At the r2SCAN+D4 level, Ga2SeTeS [Cc] (remark: doubtful: it includes the strain energy of another functional's geometry) shows a Ga2SeTe2–Ga2SeS2 mixing energy (Imm2 endmembers as reference) of 19.80 meV atom⁻¹.